Computed values

Q: What does r²SCAN on HSE06 geometries give for phosphorus at the silicon position neighboring phosphorus at the silicon position (P<sub>Si</sub>–P<sub>Si</sub>) in β-trisilicon tetranitride (charge -1, spin 1/2, about C1 symmetry, nucleus: P with 4 N at 1.54 to 1.70 Å, part of the defect, 4.57 Å from the atom with the most spin) (remark: this charge is never the stable one; the isotropic part lacks core polarization)?
A: The ³¹P isotropic hyperfine interaction a<sub>iso</sub> is -0.21 MHz and the dipolar ³¹P hyperfine coupling T (A∥ = A<sub>iso</sub> + 2T) is 0.27 MHz.

Task: estimate the HSE06 result for nitrogen at the oxygen position neighboring phosphorus at the silicon position (N<sub>O</sub>–P<sub>Si</sub>) in alpha-quartz silicon(IV) oxide [P3<sub>2</sub>21, no. 154] (charge +1, spin 1/2, about C1 symmetry, nucleus: P with 3 O at 1.53 Å and 1 N at 1.62 Å, part of the defect, 1.62 Å from the atom with the most spin) (remark: the isotropic part lacks core polarization).
Answer: ³¹P isotropic hyperfine interaction a<sub>iso</sub> -95.5 MHz and dipolar ³¹P hyperfine coupling T (A∥ = A<sub>iso</sub> + 2T) 1.94 MHz